First-principles data

| Crystal | System | Theory | Remark | Result |
|---|---|---|---|---|
| a Si vacancy near the interface of SiO2 on Si0.75Ge0.25(001) strained to Si | 8.9 Å into the Si0.75Ge0.25 from interface 2, at a site bonded to 1 Ge + 3 Si | HSE06 hybrid DFT | one site in one model; one charge is only metastable; not converged with the cell's size; this method missed its lab check | defect transition level above the valence band of Si₀.₇₅Ge₀.₂₅ for charge +1 → 0, without lattice relaxation after the transition 0.17 eV; relaxation energy after the vertical transition from charge +1 to 0 0.29 eV; configuration coordinate displacement ΔQ for the +1/0 transition 8.7 amu^½ Å |
| near-interface Si vacancy in a pseudomorphic Si₀.₇₅Ge₀.₂₅/Si(001) heterostructure | 0.7 Å from interface 1 into the Si, bonded to 4 Si atoms | HSE06 hybrid DFT | one site in one model; a nearby site is lower; a lower state of another sort isn't counted; this method missed its lab check; includes rebonding | defect transition level above the valence band of Si₀.₇₅Ge₀.₂₅ for charge -1 → -2, without lattice relaxation after the transition 0.96 eV; relaxation energy after the vertical transition from charge -1 to -2 0.42 eV; defect transition level above the valence band of Si₀.₇₅Ge₀.₂₅ for charge -2 → -1, without lattice relaxation after the transition 0.45 eV; relaxation energy after the vertical transition from charge -2 to -1 0.09 eV; configuration coordinate displacement ΔQ for the -1/-2 transition 6.1 amu^½ Å |